First-principles data

Mo5 Rh6 W1 [Cmmm] by r²SCAN => unscreened intraband plasma energy 7.13 eV, smallest principal value of unscreened ħω_p 6.82 eV, lowest plasmon energy 10.03 eV, plasmonic FOM (−Re ε/Im ε) at 633 nm 0.10, solar absorptance at zero transmittance 32 %, luminous transmittance of a 10 nm thick film 9 %
Ca1 Y2 [P-3m1] by r²SCAN => unscreened intraband plasma energy 1.72 eV, smallest principal value of unscreened ħω_p 0.64 eV, lowest plasmon energy 5.60 eV, plasmonic FOM (−Re ε/Im ε) at 633 nm 0.33, solar absorptance at zero transmittance 44 %, luminous transmittance of a 10 nm thick film 35 %